DFT results

* amorphous In-Ga-Zn-O (In:Ga:Zn = 2:3:1), O atom (bonded to 2 In and 2 Zn; to 2 In and 1 Zn without the defect; 3.50 Å from the defect) at interstitial H (charge -1; as a hydroxyl; nearest metals Zn at 2.3 Å, Zn at 2.4 Å, In at 2.6 Å, Ga at 2.6 Å and Ga at 2.7 Å): DFT (r2SCAN) (remark: such values missed their lab check; a learned potential made the glass; metals trap two of the electrons, and in HSE06 such forms are almost never as stable as charge +1; includes a lasting rearrangement of the glass) oxygen-17 quadrupolar coupling C_Q 2.33 MHz, quadrupolar asymmetry parameter ηQ 0.50
* vanadium aluminum carbide V2AlC in P6_3/mmc, Ni_i migration: optB86b-vdW on r2SCAN geometries (remark: not checked against measurements) barrier to migration parallel to the (001) plane 0.69 eV, upper bound on the 3D migration barrier 6.10 eV, solution energy at the highest saddle point, relative to bulk Ni 2.02 eV
* bixbyite Sc2O3, point defect K_Sc, site 8a, first coordination shell 6 × O, average site–O distance 2.12 Å: DFT (r2SCAN) Q_Bader(K), q = -2 0.78 e
* zinc-blende GaAs in F-43m, As on Ga's site next to Sn on Ga's site, charge +1, atom: Sn with 4 As at 2.57 to 2.61 Å, part of the defect: r2SCAN ΔSCF (remark: such values missed their lab check, which had only other elements; one k-point can split like atoms by about 0.3 eV) Sn 3d binding energy minus that of tin substituting for gallium in charge state +1 -0.21 eV, initial-state term of ΔEB(Sn 3d) (reference: Sn on the Ga site, defect charge +1) -0.22 eV, Sn 3d XPS shift due to final-state effects (referenced to tin substituting for gallium in the +1 charge state) 0.01 eV
* non-crystalline InGaZnO4 formed by cooling at 270 kelvin per picosecond, Ga atom (bonded to 5 O; 3.55 Å from the defect) at interstitial H (charge +1; as a hydroxyl; nearest metals Ga at 2.4 Å, Zn at 2.5 Å, Ga at 3.2 Å, Ga at 3.3 Å and In at 3.4 Å): DFT (r2SCAN) (remark: not checked against measurements; a learned potential made the glass; without the cell's charged background, about 0.2 eV higher per unit of positive charge; with the core hole its sign may differ) Ga 1s XPS binding energy shift (initial-state approximation) referenced to the mean of all Ga sites in the defect-free film 0.64 eV, Ga 1s BE shift (initial state only, same atom, defective minus pristine) 0.06 eV
* Si(100)-(2×1), with one Cl on each dimer atom, one impact of a neutral 25 eV F atom, incident along the normal, aimed at a point 0.1 Å from the highest Si atom, on a line that passes 0.75 Å from Cl 1.9 Å above the top and 0.10 Å from Si at the top, slab at 0 K: RPBE on r2SCAN geometries (remark: not checked against measurements; one trajectory, not a mean) net reaction energy of the F impact, relaxed slab with F and all ejecta at rest, against the untouched slab and free projectile 1.28 eV
* MgSiO3 (amorphous), one Ne atom, at one cell's bottleneck, in a ring of 4 Mg, 1 Si and 5 O atoms, centred 2.02 Å from the nearest atom of the undisturbed glass, closest contact Ne to Mg 2.27 Å, at the transition state: r2SCAN+rVV10 (remark: a learned potential made the glass; bonds of the glass change; counted from a lower form of the glass) Bader effective charge of neon -0.07 e, largest atomic displacement u_max (glass atoms only) 0.99 Å, strain energy E_strain of the host glass 0.49 eV
* Ca diffusion along the Σ5 (210)[001] symmetric tilt grain boundary in fcc Rh: RPBE (remark: the same calculation in r2SCAN missed its lab check; may depend on the cell's width) activation energy in the easiest direction minus the bulk value -0.27 eV, Ea,gb(min) − Ea,bulk + ΔE_seg -2.19 eV